DFT results

K4U5O15(TeO3)2 (P-1) / r2SCAN / single-crystal elastic constant C24: 14.9 GPa / single-crystal elastic constant C25: 9.8 GPa / single-crystal elastic constant C26: -13.7 GPa / single-crystal elastic constant C34: 12.1 GPa / single-crystal elastic constant C35: 25.2 GPa / single-crystal elastic constant C36: 4.6 GPa
Cd2FeGeO4 (P1) / r2SCAN+U / single-crystal elastic constant C11: 150 GPa / single-crystal elastic constant C12: 74.8 GPa / single-crystal elastic constant C13: 65.4 GPa / single-crystal elastic constant C22: 118 GPa / single-crystal elastic constant C23: 55.7 GPa / single-crystal elastic constant C33: 150 GPa
MgFeV(P2O7)2 (P1) / r2SCAN+U / single-crystal elastic constant C44: 55.2 GPa / single-crystal elastic constant C55: 57.6 GPa / single-crystal elastic constant C66: 38.2 GPa / single-crystal elastic constant C14: -5.5 GPa / single-crystal elastic constant C15: -2.3 GPa / single-crystal elastic constant C16: -19.0 GPa
La3Al2Sn2 (Immm) / r2SCAN / single-crystal elastic constant C44: 32.1 GPa / single-crystal elastic constant C55: 34.4 GPa / single-crystal elastic constant C66: 59.2 GPa
Sc6Se2S3 (C2/m) / r2SCAN / single-crystal elastic constant C11: 145 GPa / single-crystal elastic constant C12: 50.6 GPa / single-crystal elastic constant C13: 65.9 GPa / single-crystal elastic constant C22: 145 GPa / single-crystal elastic constant C23: 64.4 GPa / single-crystal elastic constant C33: 126 GPa
Na2MnP5O15 (P2_1/m) / r2SCAN+U / single-crystal elastic constant C11: 69.0 GPa / single-crystal elastic constant C12: 23.0 GPa / single-crystal elastic constant C13: 16.8 GPa / single-crystal elastic constant C22: 92.2 GPa / single-crystal elastic constant C23: 20.0 GPa / single-crystal elastic constant C33: 71.0 GPa
Hf2ZnIn (P4/mmm) / r2SCAN / single-crystal elastic constant C11: 158 GPa / single-crystal elastic constant C12: 83.8 GPa / single-crystal elastic constant C13: 93.0 GPa / single-crystal elastic constant C33: 146 GPa / single-crystal elastic constant C44: 72.0 GPa / single-crystal elastic constant C66: 48.2 GPa
La4IrSe2S (P2/m) / r2SCAN+rVV10 / single-crystal elastic constant C46: 15.6 GPa
CeVO3 (P2_1/c) / r2SCAN+U / single-crystal elastic constant C11: 339 GPa / single-crystal elastic constant C12: 124 GPa / single-crystal elastic constant C13: 110 GPa / single-crystal elastic constant C22: 290 GPa / single-crystal elastic constant C23: 144 GPa / single-crystal elastic constant C33: 253 GPa
CsYMo2O8 (P2/c) / r2SCAN / single-crystal elastic constant C44: 19.1 GPa / single-crystal elastic constant C55: 8.7 GPa / single-crystal elastic constant C66: 12.2 GPa / single-crystal elastic constant C15: 5.4 GPa / single-crystal elastic constant C25: 2.1 GPa / single-crystal elastic constant C35: -2.9 GPa
CaY(BO3)2 (R-3) / r2SCAN / single-crystal elastic constant C15: -0.4 GPa
BaP2TeO8 (C2/m) / r2SCAN / single-crystal elastic constant C11: 65.9 GPa / single-crystal elastic constant C12: 31.8 GPa / single-crystal elastic constant C13: 21.7 GPa / single-crystal elastic constant C22: 156 GPa / single-crystal elastic constant C23: 66.9 GPa / single-crystal elastic constant C33: 119 GPa